Relaxed structures from a DFT study of the step H* + H* → H2(g) (at two neighbouring top atoms (Ga-H and Ga-H); with H on three top atoms in four) on H-covered GaN(0001)

They can include metastable forms, forms that only their symmetry keeps from distorting, and reference structures, such as a clean host or a free molecule. Many lattices were held, and may come from another functional. Learned potentials proposed many of the starting structures, and made any amorphous part.

A slab (3 B, 9 F, 48 Ga, 18 H and 48 N atoms), relaxed in r2SCAN+rVV10 with the first 45 atoms held:
126
Lattice="11.0051 0 0 -5.5026 9.5307 0 0 0 22" pbc="T T F"
F 3.091 1.156 4.75
F 8.459 2.099 4.75
F -0.544 3.099 4.75
F -2.412 4.332 4.75
F 2.956 5.276 4.75
F 4.958 6.276 4.75
F 3.091 7.509 4.75
F -2.546 8.453 4.75
F -0.544 9.453 4.75
B 3.668 0 5.207
B -1.834 3.177 5.207
B 3.668 6.354 5.207
H 9.171 0 5.737
H 0.917 1.588 5.737
H 6.42 1.588 5.737
H 3.668 3.177 5.737
H 0.917 4.765 5.737
H 6.42 4.765 5.737
H -1.834 6.354 5.737
H -4.585 7.942 5.737
H 0.917 7.942 5.737
N 3.668 0 6.747
N 9.171 0 6.747
N 0.917 1.588 6.747
N 6.42 1.588 6.747
N -1.834 3.177 6.747
N 3.668 3.177 6.747
N 0.917 4.765 6.747
N 6.42 4.765 6.747
N -1.834 6.354 6.747
N 3.668 6.354 6.747
N -4.585 7.942 6.747
N 0.917 7.942 6.747
Ga 1.834 0 7.385
Ga 7.337 0 7.385
Ga -0.917 1.588 7.385
Ga 4.586 1.588 7.385
Ga 1.834 3.177 7.385
Ga 7.337 3.177 7.385
Ga -0.917 4.765 7.385
Ga 4.585 4.765 7.385
Ga -3.668 6.354 7.385
Ga 1.834 6.354 7.385
Ga -0.917 7.942 7.385
Ga 4.585 7.942 7.385
N 1.83 0 9.333
N 7.337 0 9.319
N -0.915 1.585 9.333
N 4.587 1.592 9.333
N 1.834 3.177 9.319
N 7.333 3.177 9.333
N -0.915 4.769 9.333
N 4.588 4.762 9.333
N -3.668 6.354 9.319
N 1.83 6.353 9.333
N -0.915 7.939 9.333
N 4.587 7.946 9.333
Ga 3.668 0 9.982
Ga 9.17 0 9.983
Ga 0.918 1.589 9.983
Ga 6.42 1.587 9.983
Ga -1.834 3.177 9.982
Ga 3.667 3.177 9.983
Ga 0.917 4.764 9.983
Ga 6.42 4.766 9.983
Ga -1.836 6.354 9.983
Ga 3.668 6.354 9.982
Ga -4.585 7.941 9.983
Ga 0.918 7.943 9.983
N 3.668 0 11.949
N 9.164 0 11.922
N 0.921 1.594 11.922
N 6.423 1.583 11.922
N -1.834 3.177 11.949
N 3.662 3.177 11.922
N 0.92 4.759 11.922
N 6.423 4.771 11.922
N -1.841 6.354 11.922
N 3.668 6.354 11.949
N -4.582 7.936 11.922
N 0.921 7.948 11.922
Ga 1.807 0 12.57
Ga 7.337 0 12.617
Ga -0.903 1.565 12.57
Ga 4.599 1.612 12.571
Ga 1.834 3.177 12.617
Ga 7.309 3.177 12.571
Ga 4.599 4.742 12.571
Ga -0.903 4.789 12.571
Ga -3.668 6.354 12.617
Ga 1.807 6.354 12.571
Ga -0.903 7.919 12.571
Ga 4.599 7.966 12.57
N 1.808 0 14.532
N 7.337 0 14.529
N -0.904 1.565 14.532
N 4.599 1.611 14.532
N 1.834 3.177 14.529
N 7.31 3.177 14.532
N 4.599 4.742 14.532
N -0.904 4.788 14.532
N -3.668 6.354 14.529
N 1.808 6.354 14.532
N -0.904 7.919 14.532
N 4.599 7.965 14.532
Ga 3.668 0 14.809
Ga -1.834 3.177 14.809
Ga 3.668 6.354 14.809
Ga 9.145 0 15.293
Ga 0.93 1.611 15.293
Ga 6.433 1.566 15.293
Ga 3.642 3.177 15.293
Ga 0.93 4.743 15.293
Ga 6.433 4.788 15.293
Ga -1.86 6.354 15.293
Ga -4.572 7.919 15.293
Ga 0.93 7.965 15.293
H 9.175 0 16.841
H 0.915 1.585 16.841
H 6.417 1.592 16.841
H 3.673 3.177 16.841
H 0.915 4.769 16.841
H 6.418 4.761 16.841
H -1.83 6.354 16.841
H -4.588 7.946 16.841
H 0.915 7.938 16.841

A slab (3 B, 9 F, 48 Ga, 18 H and 48 N atoms), relaxed in rev-vdW-DF2 with the first 45 atoms held:
126
Lattice="11.0051 0 0 -5.5026 9.5307 0 0 0 22" pbc="T T F"
F 3.091 1.156 4.75
F 8.459 2.099 4.75
F -0.544 3.099 4.75
F -2.412 4.332 4.75
F 2.956 5.276 4.75
F 4.958 6.276 4.75
F 3.091 7.509 4.75
F -2.546 8.453 4.75
F -0.544 9.453 4.75
B 3.668 0 5.207
B -1.834 3.177 5.207
B 3.668 6.354 5.207
H 9.171 0 5.737
H 0.917 1.588 5.737
H 6.42 1.588 5.737
H 3.668 3.177 5.737
H 0.917 4.765 5.737
H 6.42 4.765 5.737
H -1.834 6.354 5.737
H -4.585 7.942 5.737
H 0.917 7.942 5.737
N 3.668 0 6.747
N 9.171 0 6.747
N 0.917 1.588 6.747
N 6.42 1.588 6.747
N -1.834 3.177 6.747
N 3.668 3.177 6.747
N 0.917 4.765 6.747
N 6.42 4.765 6.747
N -1.834 6.354 6.747
N 3.668 6.354 6.747
N -4.585 7.942 6.747
N 0.917 7.942 6.747
Ga 1.834 0 7.385
Ga 7.337 0 7.385
Ga -0.917 1.588 7.385
Ga 4.586 1.588 7.385
Ga 1.834 3.177 7.385
Ga 7.337 3.177 7.385
Ga -0.917 4.765 7.385
Ga 4.585 4.765 7.385
Ga -3.668 6.354 7.385
Ga 1.834 6.354 7.385
Ga -0.917 7.942 7.385
Ga 4.585 7.942 7.385
N 1.83 0 9.345
N 7.337 0 9.331
N -0.915 1.585 9.345
N 4.588 1.592 9.345
N 1.834 3.177 9.331
N 7.332 3.177 9.345
N -0.915 4.769 9.345
N 4.588 4.762 9.345
N -3.668 6.354 9.331
N 1.83 6.354 9.345
N -0.915 7.938 9.345
N 4.587 7.946 9.345
Ga 3.669 0 10.005
Ga 9.17 0 10.008
Ga 0.918 1.59 10.008
Ga 6.42 1.587 10.008
Ga -1.834 3.177 10.005
Ga 3.667 3.177 10.008
Ga 0.918 4.764 10.008
Ga 6.421 4.767 10.008
Ga -1.836 6.354 10.008
Ga 3.668 6.354 10.005
Ga -4.585 7.941 10.008
Ga 0.918 7.943 10.008
N 3.668 0 11.984
N 9.163 0 11.959
N 0.921 1.595 11.959
N 6.423 1.582 11.96
N -1.834 3.177 11.984
N 3.661 3.177 11.96
N 0.921 4.759 11.96
N 6.424 4.772 11.96
N -1.842 6.354 11.96
N 3.668 6.354 11.984
N -4.581 7.935 11.959
N 0.921 7.949 11.96
Ga 1.808 0 12.618
Ga -0.904 1.566 12.618
Ga 4.598 1.611 12.618
Ga 7.31 3.177 12.618
Ga 4.599 4.743 12.618
Ga -0.904 4.788 12.618
Ga 1.808 6.354 12.618
Ga -0.904 7.919 12.618
Ga 4.599 7.965 12.618
Ga 7.336 0 12.672
Ga 1.834 3.177 12.672
Ga -3.668 6.354 12.672
N 1.804 0 14.592
N 7.337 0 14.595
N -0.902 1.562 14.592
N 4.6 1.614 14.593
N 1.834 3.177 14.595
N 7.307 3.177 14.593
N 4.601 4.739 14.593
N -0.902 4.791 14.593
N -3.668 6.354 14.595
N 1.804 6.354 14.593
N -0.902 7.916 14.593
N 4.6 7.968 14.592
Ga 3.668 0 14.883
Ga -1.834 3.177 14.882
Ga 3.668 6.354 14.883
Ga 9.146 0 15.369
Ga 0.93 1.61 15.369
Ga 6.432 1.566 15.369
Ga 3.643 3.177 15.369
Ga 0.93 4.743 15.369
Ga 6.433 4.787 15.369
Ga -1.86 6.354 15.369
Ga -4.573 7.92 15.369
Ga 0.93 7.965 15.37
H 9.178 0 16.928
H 0.913 1.582 16.928
H 6.416 1.594 16.928
H 3.675 3.177 16.928
H 0.914 4.772 16.928
H 6.416 4.759 16.928
H -1.827 6.354 16.928
H -4.589 7.949 16.928
H 0.913 7.936 16.928

A slab (3 B, 9 F, 48 Ga, 18 H and 48 N atoms), relaxed in PBEsol with the first 45 atoms held:
126
Lattice="11.0051 0 0 -5.5026 9.5307 0 0 0 22" pbc="T T F"
F 3.091 1.156 4.75
F 8.459 2.099 4.75
F -0.544 3.099 4.75
F -2.412 4.332 4.75
F 2.956 5.276 4.75
F 4.958 6.276 4.75
F 3.091 7.509 4.75
F -2.546 8.453 4.75
F -0.544 9.453 4.75
B 3.668 0 5.207
B -1.834 3.177 5.207
B 3.668 6.354 5.207
H 9.171 0 5.737
H 0.917 1.588 5.737
H 6.42 1.588 5.737
H 3.668 3.177 5.737
H 0.917 4.765 5.737
H 6.42 4.765 5.737
H -1.834 6.354 5.737
H -4.585 7.942 5.737
H 0.917 7.942 5.737
N 3.668 0 6.747
N 9.171 0 6.747
N 0.917 1.588 6.747
N 6.42 1.588 6.747
N -1.834 3.177 6.747
N 3.668 3.177 6.747
N 0.917 4.765 6.747
N 6.42 4.765 6.747
N -1.834 6.354 6.747
N 3.668 6.354 6.747
N -4.585 7.942 6.747
N 0.917 7.942 6.747
Ga 1.834 0 7.385
Ga 7.337 0 7.385
Ga -0.917 1.588 7.385
Ga 4.586 1.588 7.385
Ga 1.834 3.177 7.385
Ga 7.337 3.177 7.385
Ga -0.917 4.765 7.385
Ga 4.585 4.765 7.385
Ga -3.668 6.354 7.385
Ga 1.834 6.354 7.385
Ga -0.917 7.942 7.385
Ga 4.585 7.942 7.385
N 1.83 0 9.332
N 7.337 0 9.318
N -0.915 1.585 9.332
N 4.588 1.592 9.332
N 1.834 3.177 9.318
N 7.332 3.177 9.332
N -0.915 4.769 9.332
N 4.588 4.762 9.332
N -3.668 6.354 9.318
N 1.83 6.354 9.332
N -0.915 7.939 9.332
N 4.587 7.946 9.332
Ga 3.668 0 9.979
Ga 9.17 0 9.983
Ga 0.918 1.59 9.983
Ga 6.42 1.587 9.983
Ga -1.834 3.177 9.979
Ga 3.667 3.177 9.983
Ga 0.918 4.764 9.983
Ga 6.42 4.767 9.983
Ga -1.835 6.354 9.983
Ga 3.668 6.354 9.979
Ga -4.585 7.941 9.983
Ga 0.918 7.943 9.983
N 3.668 0 11.947
N 9.164 0 11.921
N 0.921 1.595 11.921
N 6.423 1.582 11.921
N -1.834 3.177 11.947
N 3.661 3.177 11.921
N 0.921 4.759 11.921
N 6.423 4.772 11.921
N -1.841 6.354 11.921
N 3.668 6.354 11.947
N -4.582 7.936 11.921
N 0.921 7.949 11.921
Ga 1.806 0 12.568
Ga 7.337 0 12.619
Ga -0.903 1.564 12.568
Ga 4.599 1.612 12.568
Ga 1.834 3.177 12.619
Ga 7.309 3.177 12.568
Ga 4.599 4.741 12.568
Ga -0.903 4.789 12.568
Ga -3.668 6.354 12.619
Ga 1.807 6.354 12.568
Ga -0.903 7.918 12.568
Ga 4.599 7.966 12.568
N 1.807 0 14.53
N 7.337 0 14.53
N -0.904 1.565 14.53
N 4.599 1.612 14.53
N 1.834 3.177 14.53
N 7.31 3.177 14.53
N 4.599 4.742 14.53
N -0.904 4.788 14.53
N -3.668 6.354 14.53
N 1.807 6.354 14.53
N -0.904 7.919 14.53
N 4.599 7.965 14.53
Ga 3.668 0 14.798
Ga -1.834 3.177 14.798
Ga 3.668 6.354 14.798
Ga 9.145 0 15.291
Ga 0.93 1.611 15.291
Ga 6.432 1.566 15.291
Ga 3.643 3.177 15.291
Ga 0.93 4.743 15.291
Ga 6.433 4.787 15.291
Ga -1.86 6.354 15.291
Ga -4.573 7.92 15.291
Ga 0.93 7.965 15.291
H 9.179 0 16.844
H 0.913 1.581 16.844
H 6.415 1.596 16.844
H 3.677 3.177 16.844
H 0.913 4.773 16.844
H 6.416 4.758 16.844
H -1.826 6.354 16.844
H -4.59 7.949 16.844
H 0.913 7.935 16.844
